*BH2OCH(CH2N(CH3)2)(CH3) → *BHOCH(CH2N(CH3)2)(CH3) + *H over Ni(111) by optB88-vdW//rev-vdW-DF2 (remark: the same calculation in rev-vdW-DF2 missed its lab check) -> activation barrier from the adsorbed reactant 0.03 eV, energy of the transition state relative to the gas-phase reactant -1.69 eV